First-principles data

Calculations on Cl loss from SiH₂Cl₂* to give SiH₂Cl* and Cl* on Si-terminated C49-TiSi₂(021) (a axis shortest, b axis longest) with harmonic transition-state theory on RPBE//rev-vdW-DF2 (remark: DFT didn't follow the whole path) yield a log10 of the backward rate constant in s⁻¹ (300 °C, per site at unit coverages) of -1.4 and a log10 of the reaction probability per collision from the gas (300 °C) of -12.9.
With harmonic transition-state theory on optB88-vdW//rev-vdW-DF2, we obtain for the reaction H2* → 2 H* on Mo(110) precovered with 2.3 PhEt per nm² (1.75 nm² cell, PhEt: ethylbenzene) (remark: the same calculation in rev-vdW-DF2 missed its lab check on clean surfaces' barriers) a log10 of the backward rate constant in s⁻¹ (300 °C, per site at unit coverages) of 5.2 and a log10 of the reaction probability per collision from the gas (300 °C, if the layer doesn't block it) of 0.0.
Calculations on the reaction Al(Me-amd)(CH3)2* → Al(CH3)2* + Me-amd* on Ru(0001) (Me-amd: N,N'-dimethylacetamidinate) with harmonic transition-state theory on rev-vdW-DF2 (remark: this method missed its lab check on barriers) yield a log10 of the backward rate constant in s⁻¹ (300 °C, per site at unit coverages) of 9.0 and a log10 of the reaction probability per collision from the gas (300 °C) of 0.0.
Calculations on SiH₂Br₂(a) → SiHBr₂(a) + H(a) on the Si-terminated (112) face of the tetragonal polymorph of MoSi₂ with harmonic transition-state theory on RPBE//rev-vdW-DF2 yield a log10 of the backward rate constant in s⁻¹ (300 °C, per site at unit coverages) of -1.0 and a log10 of the reaction probability per collision from the gas (300 °C) of -9.5.
Calculations on the reaction CH4* → CH3* + H* on Al-terminated θ-CuAl2(001) precovered with 8.2 CH3 per nm² (supercell area of 1.46 nm²) with harmonic transition-state theory on optB88-vdW//rev-vdW-DF2 (remark: the same calculation in rev-vdW-DF2 missed its lab check on clean surfaces' barriers; the surface itself rearranges; the layer rearranges into a higher form than its reference, and a lower one may exist) yield a log10 of the backward rate constant in s⁻¹ (300 °C, per site at unit coverages) of -0.5.
With harmonic transition-state theory on RPBE//rev-vdW-DF2, we obtain for the conversion of adsorbed H₂O₂ and adsorbed chlorine into adsorbed OOH and adsorbed HCl on Rh(111) (remark: a bond is so stretched that an adsorbate may be little more than its pieces; only an estimate, as no saddle converged) a log10 of the backward rate constant in s⁻¹ (300 °C, per site at unit coverages) of 11.0.